With r2SCAN ΔSCF on r2SCAN+rVV10 geometries, we obtain for a surface Ga atom (bonded to 3 O, and to Cl of the adsorbate; 1.3 Å below the adsorbate-free surface's top heavy atom) beside reacted Si2Cl6 (split into Cl5Si2 (on O) and Cl (on Ga)) on a-InGaZnO₄ with OH coverage of 6.9 nm⁻² (at a coverage of 0.86/nm²) (remark: its lab check passed, but had no case like this; one small patch, and a learned potential made the glass; the surface is metastable, as it has a lower form; its calibration, in a metal, may not carry over; other products may be lower) a Ga 2p3/2 core-level binding energy (CLBE, from the surface's pre-adsorption vacuum level, aligned to one measured peak) of 1122.47 eV.